First-principles data

| crystal | case | method | remark | result |
|---|---|---|---|---|
| Ir(acac)3* → Ir(CH$_{3}$C(O)CC(CH$_{3}$)O)(acac)2* + H* step on iridium (111) bearing 3.7 adsorbed CH$_{3}$ per nm² | 1.61 nm² cell, acac: acetylacetonate | harmonic transition-state theory on rev-vdW-DF2 | this method missed its lab check on clean surfaces' barriers; may be too fast, as any rise to the separated fragments isn't counted | lg(k$_{fwd}$/s⁻¹) at 200 °C 10.0; lg(k$_{fwd}$/s⁻¹) at 300 °C 10.6; lg(k$_{fwd}$/s⁻¹) at 400 °C 11.0 |
| Al(CH$_{3}$)$_{2}$* + CuCl* → Al(CH$_{3}$)$_{2}$Cl* + Cu* over the Al/Cu-terminated (101) face of theta-CuAl$_{2}$ | - | harmonic transition-state theory on r2SCAN+rVV10//rev-vdW-DF2 | the same calculation in rev-vdW-DF2 missed its lab check on barriers; the saddle is only one stage's, and another may be higher; DFT didn't follow the whole path | log10 of the site-normalized forward rate constant in s⁻¹ at unit coverages, 200 °C 11.7; log10 of the site-normalized forward rate constant in s⁻¹ at unit coverages, 300 °C 11.7; log10 of the site-normalized forward rate constant in s⁻¹ at unit coverages, 400 °C 11.6; log10(k$_{rev}$/s⁻¹) at 300 °C, per site at unit coverages 10.2 |
| the reaction SiI3N(CH3)2* → SiI2N(CH3)2* + I* on Mo/Si-terminated tetragonal MoSi2(110) | - | harmonic transition-state theory on RPBE//rev-vdW-DF2 | only an estimate, as no saddle converged; further bonds break past the saddle | lg(k$_{fwd}$/s⁻¹) at 200 °C 10.5; lg(k$_{fwd}$/s⁻¹) at 300 °C 10.8; lg(k$_{fwd}$/s⁻¹) at 400 °C 11.0; log10 of the reaction probability per incident gas molecule at 300 °C 0.0 |
| reaction MoO2(acac)2* + H* → MoO2(acac)* + Hacac* on Mo(111) | Hacac: acetylacetone (enol), acac: acetylacetonate | harmonic transition-state theory on rev-vdW-DF2 | this method missed its lab check on barriers; probably too high; only an estimate, as no saddle converged | log10 of the site-normalized forward rate constant in s⁻¹ at unit coverages, 200 °C 4.2; log10 of the site-normalized forward rate constant in s⁻¹ at unit coverages, 300 °C 6.1; log10 of the site-normalized forward rate constant in s⁻¹ at unit coverages, 400 °C 7.5; log10(k$_{rev}$/s⁻¹) at 300 °C, per site at unit coverages 6.1 |
| SiH$_{3}$N(CH$_{3}$)$_{2}$* dissociation into SiH$_{2}$N(CH$_{3}$)$_{2}$* and H* on Si-terminated TaSi$_{2}$(10-12) with 7.9 preadsorbed Cl atoms per nm² | 1.53 nm² of surface per periodic cell | harmonic transition-state theory on RPBE//rev-vdW-DF2 | the surface itself rearranges; the layer rearranges into a higher form than its reference, and a lower one may exist; an adsorbed state may be short-lived; it may split as it lands; the layer has a lower arrangement that the search missed; may include a further rebuilding of the surface; may be too fast, as any rise to the separated fragments isn't counted; the reactant is unbound in this method, so this means little | lg(k$_{fwd}$/s⁻¹) at 200 °C 11.5; lg(k$_{fwd}$/s⁻¹) at 300 °C 11.9; lg(k$_{fwd}$/s⁻¹) at 400 °C 12.1 |
| dissociation of adsorbed Ta(CH$_{3}$)(NH)Cl to adsorbed Ta(NH)Cl and CH$_{3}$ on N-terminated ε-TaN(10-11) | - | harmonic transition-state theory on rev-vdW-DF2 | this method missed its lab check on barriers | lg(k$_{fwd}$/s⁻¹) at 200 °C 3.8; lg(k$_{fwd}$/s⁻¹) at 300 °C 5.5; lg(k$_{fwd}$/s⁻¹) at 400 °C 6.7; log10(k$_{rev}$/s⁻¹) at 300 °C, per site at unit coverages 7.1 |
| dissociation step *Rh(CH$_{2}$CHCH$_{2}$)(CO)$_{2}$ → *Rh(CH$_{2}$CHCH$_{2}$)(CO) + *CO on the (100) facet of Rh | - | harmonic transition-state theory on optB88-vdW//rev-vdW-DF2 | the same calculation in rev-vdW-DF2 missed its lab check on barriers; it probably has a faster way to split | lg(k$_{fwd}$/s⁻¹) at 200 °C 12.8; lg(k$_{fwd}$/s⁻¹) at 300 °C 12.9; lg(k$_{fwd}$/s⁻¹) at 400 °C 13.0; log10(k$_{rev}$/s⁻¹) at 300 °C, per site at unit coverages 9.6; log10 of the reaction probability per incident gas molecule at 300 °C 0.0 |
| the reaction Ti(C6H6)2* → Ti(C6H6)* + C6H6* on Si-terminated C54-TiSi2(111) precovered with 7.7 CH3 per nm² | 1.82 nm² cell | harmonic transition-state theory on rev-vdW-DF2 | this method missed its lab check on clean surfaces' barriers; the surface itself rearranges; may be too fast, as any rise to the separated fragments isn't counted | lg(k$_{fwd}$/s⁻¹) at 200 °C -8.5; lg(k$_{fwd}$/s⁻¹) at 300 °C -4.8; lg(k$_{fwd}$/s⁻¹) at 400 °C -2.2; decadic logarithm of the reactive sticking coefficient at 300 °C in the absence of blocking by the layer -17.3 |
| H elimination from adsorbed Ru(C$_{6}$H$_{6}$)(chd), giving Ru(cyclo[CCHCHCHCHCH])(chd)* and H*, on Ru(0001) at a CO precoverage of 7.5 nm⁻² | 1.59 nm² cell, chd: 1,3-cyclohexadiene | harmonic transition-state theory on rev-vdW-DF2 | this method missed its lab check on clean surfaces' barriers | lg(k$_{fwd}$/s⁻¹) at 200 °C 3.7; lg(k$_{fwd}$/s⁻¹) at 300 °C 5.4; lg(k$_{fwd}$/s⁻¹) at 400 °C 6.7 |
| reaction Al(CH3CH(CH2)CH3)3* → Al(CH3CH(CH2)CH3)2* + CH3CH(CH2)CH3* on Al-terminated RuAl(100) precovered with 1.9 tmm per nm² | 1.61 nm² cell, tmm: trimethylenemethane | harmonic transition-state theory on rev-vdW-DF2 | this method missed its lab check on clean surfaces' barriers; may be too fast, as any rise to the separated fragments isn't counted | lg(k$_{fwd}$/s⁻¹) at 200 °C 3.2; lg(k$_{fwd}$/s⁻¹) at 300 °C 4.6; lg(k$_{fwd}$/s⁻¹) at 400 °C 5.7 |
| the reaction Al(iPr-amd)(CH3)2* → Al(CH3)2* + iPr-amd* on Al/Cu-terminated η2-CuAl(001) (axes b < c < a) | iPr-amd: N,N'-diisopropylacetamidinate | harmonic transition-state theory on optB88-vdW//rev-vdW-DF2 | the same calculation in rev-vdW-DF2 missed its lab check on barriers | lg(k$_{fwd}$/s⁻¹) at 200 °C 11.9; lg(k$_{fwd}$/s⁻¹) at 300 °C 12.4; lg(k$_{fwd}$/s⁻¹) at 400 °C 12.6; log10(k$_{rev}$/s⁻¹) at 300 °C, per site at unit coverages 7.5; log10 of the reaction probability per incident gas molecule at 300 °C 0.0 |
| reaction Ni(CH2CHCH2)(Cp)* → Ni(CH2CHCH)(Cp)* + H* on Ni-terminated δ-Ni2Si(100) (axes b < a < c) precovered with 1.9 CH2CHCH2 per nm² | 1.05 nm² of surface per periodic cell | harmonic transition-state theory on RPBE//rev-vdW-DF2 | the layer rearranges into a higher form than its reference, and a lower one may exist; an adsorbate's ring lies on the surface, and has nearly left its metal; may be too fast, as any rise to the separated fragments isn't counted; the reactant is unbound in this method, so this means little | lg(k$_{fwd}$/s⁻¹) at 200 °C 7.6; lg(k$_{fwd}$/s⁻¹) at 300 °C 8.6; lg(k$_{fwd}$/s⁻¹) at 400 °C 9.3 |